First-principles data

[PBEsol+SOC] Ti5CrSe6 (space group P-31m) (remark: doubtful: the cell and its end members may not have kept one structure): excess enthalpy over a mechanical mixture of P63/mmc TiSe and P63/mmc CrSe = 30.34 meV/atom